First-principles data

Formula  Case  Method  Remark  Result
the aqueous oxidation of the Si-Si bond of Si(SiH3)(OH)2-SiH3 (a cluster model of silicon) by H2O2  4 further explicit waters, etchant at 1 mol/L, multistep oxidation  PBE0-D3(BJ)/SMD//B3LYP-D4  this method missed its lab check  Gibbs free energy of association of the separated reactants into the reactant complex at 25 °C 10.2 kJ mol⁻¹; G_rel of the intermediate (adduct, 25 °C, separated reactants as reference) 70.5 kJ mol⁻¹; ΔG‡ of TS2 for Si–O formation with Si–Si cleavage, O–O cleavage and H transfer at 25 °C, measured from the separated reactants 75.5 kJ mol⁻¹; Gibbs energy ΔG of the post-reactive complex relative to the reactants at infinite separation (25 °C) -514.8 kJ mol⁻¹
acidic hydrolysis of Si(OH)3-F with H3O⁺ in aqueous solution (Si–F bond scission)  no added explicit water, 1 mol L⁻¹ etchant, associative reaction path  DLPNO-CCSD(T)/CBS//B3LYP-D4 plus ωB97M-V/SMD solvation  this method missed its lab check; with so few waters the separated reactants lie too high, so the etchant seems too reactive  Gibbs free energy of association of the separated reactants into the reactant complex at 25 °C 6.8 kJ mol⁻¹; ΔG at 25 °C from the separated reactants to the first transition state (Si–O bond formation with hydrogen transfer) 54.2 kJ mol⁻¹; G_rel of the intermediate (adduct, 25 °C, separated reactants as reference) 31.1 kJ mol⁻¹; G_rel of transition state 2 (H transfer and Si–F bond rupture, 25 °C, zero at the isolated reactants) 153.4 kJ mol⁻¹; Gibbs energy ΔG of the post-reactive complex relative to the reactants at infinite separation (25 °C) 86.4 kJ mol⁻¹